formula  symmetry  system  functional  remark  result
CaClFeO₂  C2/m, #12  at 600 K  r2SCAN+U  -  grain-interior phonon thermal conductivity parallel to a at 100 nm grain size 2.3 W/mK; lattice thermal conductivity along the b axis within a single 100 nm grain 3.1 W/mK; single-grain lattice thermal conductivity κ_l (c axis, 100 nm grain) 1.1 W/mK
As₂Be  C2/c, #15  -  r²SCAN  -  binding energy E_b of the Frohlich hole polaron 1 meV; electron Fröhlich polaron binding energy 1 meV
Bi₂GeSe₄  R3̄m, #166  -  r2SCAN+rVV10 and r2SCAN  -  average energy of the polar longitudinal-optic modes 16 meV
MnInGaO4  Imma  at 300 K  r2SCAN+U  -  grain-interior phonon thermal conductivity parallel to a at 100 nm grain size 7.6 W/mK; lattice thermal conductivity along the b axis within a single 100 nm grain 8.8 W/mK; single-grain lattice thermal conductivity κ_l (c axis, 100 nm grain) 7.5 W/mK
CuRb₂S₄V  Fddd, #70  -  r2SCAN+rVV10  -  √⟨u_a²⟩ of Rb at 298 K 0.152 angstrom; rms displacement of Rb along the b axis at 298 K 0.149 angstrom; u_rms,∥c(Rb, 298 K) 0.147 angstrom; √⟨u_a²⟩ of Cu at 298 K 0.097 angstrom; rms displacement of Cu along the b axis at 298 K 0.140 angstrom; u_rms,∥c(Cu, 298 K) 0.153 angstrom
CdHgO₂  C2/m, #12  n-type conduction  r2SCAN+SOC  The undoped crystal's own electrons and holes change the coefficient by 10 μV/K or more up to 10¹⁸ per cm³ at 900 K, and the second set's often at heavier doping and lower temperature too. Those values hang on the gap, and on giving electrons and holes the same relaxation time. r2SCAN usually makes a gap too narrow. HSE06 gives these bands a gap of 1.97 eV  Seebeck coefficient S at T = 300 K and doping concentration 1e+18 cm⁻³ -377 μV/K; Seebeck coefficient S at T = 300 K and doping concentration 1e+19 cm⁻³ -189 μV/K; Seebeck coefficient S at T = 300 K and doping concentration 1e+20 cm⁻³ -56 μV/K
antiperovskite CInSc₃  Pm3̄m, #221  -  r2SCAN+SOC  The undoped crystal's own electrons and holes change the coefficient by 10 μV/K or more up to 10²⁰ per cm³ at 300 K, up to 10²⁰ at 600 K and up to 10²¹ at 900 K, and the second set's often at heavier doping and lower temperature too. Those values, of which some even have their sign reversed, hang on the overlap, and on giving electrons and holes the same relaxation time. r2SCAN can close a real gap. HSE06 gives these bands no gap  300 K conductivity-to-relaxation-time ratio (undoped) 10 ×10¹⁸ per Ω m s; 600 K conductivity-to-relaxation-time ratio (undoped) 13 ×10¹⁸ per Ω m s; 900 K conductivity-to-relaxation-time ratio (undoped) 18 ×10¹⁸ per Ω m s
caesium metavanadate  Pbcm, #57  n-type conduction  HSE06+SOC  The electrons are so heavy that they may hop rather than move in bands, which the calculation assumes  Seebeck coefficient S at T = 600 K and doping concentration 1e+18 cm⁻³ -812 μV/K; Seebeck coefficient S at T = 600 K and doping concentration 1e+19 cm⁻³ -614 μV/K; Seebeck coefficient S at T = 600 K and doping concentration 1e+20 cm⁻³ -415 μV/K; Seebeck coefficient S at T = 600 K and doping concentration 1e+21 cm⁻³ -215 μV/K
Sr3Fe3TaSi2O14  P321  -  r2SCAN+U and HSE06  -  maximum squared thickness-shear coupling factor 5.2 %; maximum e_31,f 0.66 C/m²; maximum energy harvesting figure of merit 3.9 GPa
LaO₂Y  R3̄m, #166  n-type conduction  HSE06+SOC  -  peak relaxation-time-normalized power factor at 300 K 14 ×10¹⁰ W/(m K² s); peak relaxation-time-normalized power factor at 600 K 32 ×10¹⁰ W/(m K² s); peak relaxation-time-normalized power factor at 900 K 35 ×10¹⁰ W/(m K² s)
Zn2Ti3O8  C2/m  electrons  HSE06+SOC  -  Seebeck coefficient S at T = 600 K and doping concentration 1e+18 cm⁻³ -663 μV/K; Seebeck coefficient S at T = 600 K and doping concentration 1e+19 cm⁻³ -465 μV/K; Seebeck coefficient S at T = 600 K and doping concentration 1e+20 cm⁻³ -273 μV/K; Seebeck coefficient S at T = 600 K and doping concentration 1e+21 cm⁻³ -116 μV/K
HgInPSe  R3m  electrons  HSE06+SOC  -  Seebeck coefficient S at T = 300 K and doping concentration 1e+18 cm⁻³ -142 μV/K; Seebeck coefficient S at T = 300 K and doping concentration 1e+19 cm⁻³ -46 μV/K